Simulation summary

crystal & system & functional & remark & mean bond distance of the stretching bonds [Å] & axial component of the bond's Cartesian interatomic force constant [eV/Å²] & contrib. of named motion to band [%] \\
\hline
α-cristobalite SiO$_{2}$(101) surface with 4.9 single silanol groups per nm² & band of the Hf-O stretch of O bonded to Hf and Si (mixed with the Si-O stretch of O bonded to Hf and Si; one mode per cell) at the reacting site after the step Hf-O-H* + SiMe3(NMe2) → Hf-O-SiMe3* + HNMe2 (earlier: HfCl4 binds at O-H and loses Cl as HCl, then H2O replaces the grafted group's Cl with OH, releasing HCl (three times)), slab model with a cell area of 1.6 nm² & r²SCAN+rVV10 & the product may have lower forms & 1.925 & 21.5 & 39 \\